When the reaction Al* + 3 F* + 2 Ga(NMe2)3(g) → Al vacancy + AlF(NMe2)2(g) + 2 GaF(NMe2)2(g) at a top Al atom (originally bonded to 3 F and 3 O) on surface-fluorinated α-Al2O3(0001), 10.2 F nm⁻² (1.37 nm² supercell with the surface rebuilt) is calculated with rev-vdW-DF2//r2SCAN+rVV10 (remark: r2SCAN+rVV10 missed its lab check on which materials etch; the starting site has a lower form; the surface has many rebuilt forms, and lower ones may exist), the energy of the overall reaction per atom removed is 4.55 eV.
We ran rev-vdW-DF2//r2SCAN+rVV10 on the reaction Al* + 3 F* + CH3SH(g) → AlF2(SCH3)(g) + HF(g) at the added Al atom (originally bonded to 5 F) on alpha-AlF3 (01-12) slab with one surplus AlF3 formula unit on the surface (periodic surface cell, 1.92 nm² in area) (remark: r2SCAN+rVV10 missed its lab check on which materials etch) and found that its energy of the overall reaction per atom removed is 3.55 eV.